DFT results

According to HSE06 on r2SCAN geometries, an O atom (bonded to 2 In and 1 Ga; 2.64 Å from the defect) at an O vacancy holding one H (charge +1; as H on metal; the missing O was bonded to 1 In and 2 Ga; nearest metals Ga at 1.8 Å, Ga at 1.8 Å, In at 2.2 Å, Zn at 3.4 Å and In at 3.4 Å) in amorphous InGaZnO4 of low density (5.53 g/cm³) (remark: such values missed their lab check; a learned potential made the glass) has a quadrupole coupling C_Q of ¹⁷O of 5.44 MHz.